r²SCAN predicts that NaRb5H6 (space group P-62m, hexagonal) has an average high-frequency dielectric constant of 2.737, a direction-averaged n(0) of 1.654 and a refractive index difference n_e − n_o of 0.015.
LDA gives TaNaOCl4 (space group C2, monoclinic) (-2.4% equibiaxial strain in (100)) an energy relative to the unstrained structure of 15.00 meV atom⁻¹ and an average in-plane normal stress (+ tensile, − compressive) of -4.955 GPa.
PET-OMat-S (machine-learned potential) predicts that Hg3S2Se (space group P31m, trigonal) has a bulk modulus of 45 GPa.
HISS predicts that ZrTlS2Cl (space group P2_1/m, monoclinic) has a theoretical energy band gap of 2.3 eV.
GGA-PBEsol predicts that Mg2WRh3 (space group P4/mmm) has a ρ_0 × λ (∥ c) of 9.037 10⁻¹⁶ Ω m².
r²SCAN predicts that Ga4GeAs2Se (space group I-42m, tetragonal) has a lowest optical-branch frequency at the BZ center (negative for an imaginary mode) of 75.74 cm⁻¹.
HSE predicts that In2AgPSe2 (space group I-4m2, tetragonal) (+1% equibiaxial strain in (001)) has a cell parameter a of 4.246 Å, a c of 18.36 Å, a ρ of 5.281 g/cm³, a mean nearest-neighbour distance of 2.600 Å, a min. P–1NN distance of 2.564 Å and a largest P–ligand distance in the first coordination shell of 2.564 Å.
GGA-PBEsol gives BSiPN4 (space group R3, rhombohedral) (remark: without LO-TO splitting) a highest phonon wavenumber at q = 0 (without LO–TO splitting) of 1366 cm⁻¹.
GGA-PBEsol gives SrPd3PtAg (space group R3m) a density of states within about 0.4 eV of the Fermi energy of 0.604 states/eV per atom, a Hill-averaged shear modulus G_H of 46.93 GPa, a VRH Young's modulus of 125.7 GPa, a maximum zone-centre vibrational frequency of the computational cell of 264.7 cm⁻¹, a SrPd4Ag–SrPt4Ag mixing energy (F-43m endmembers as reference) of -2.124 meV atom⁻¹ and a Voigt-Reuss-Hill Poisson ratio ν_VRH of 0.339.
TM gives In3P2As (space group Imm2, orthorhombic) a direction-averaged hole mass m_h (harmonic mean) of 0.115 mₑ.
LDA predicts that In2Te2BrI (space group Cm, monoclinic) (remark: without LO-TO splitting) has a highest phonon wavenumber at q = 0 (without LO–TO splitting) of 223 cm⁻¹.
PET-OMat-S+D3(BJ) (machine-learned potential) predicts that CdRbSbBr3Cl3 (space group P1, triclinic) (-0.8% uniaxial deformation along [100]) has a volume per atom of 33 Å^3/atom.
HSE predicts that ZnCaN (space group P4_2/mmc, tetragonal) has a volume per atom of 17 Å^3/atom.
MACE-MPA-0 (machine-learned potential) gives Mg2YLu2In (space group P3m1) a polycrystalline transverse sound velocity of 2.027 km s⁻¹ and a θ_D from the mean sound velocity of 227.0 K.
rVV10 predicts that VWTe4 (space group Amm2, orthorhombic) has a total magnetic moment per atom of 0.2 μ_B/atom.
GGA-PBEsol gives Pb2Cs2I2Cl3Br (space group Amm2, orthorhombic) a direction-averaged hole mass m_h (harmonic mean) of 0.205 mₑ, a Hill-averaged shear modulus G_H of 8.52 GPa, a VRH Young's modulus of 22.24 GPa, a maximum zone-centre vibrational frequency of the computational cell of 217.5 cm⁻¹, a Voigt-Reuss-Hill Poisson ratio ν_VRH of 0.306 and an isotropic aggregate V_P of 2.514 km s⁻¹.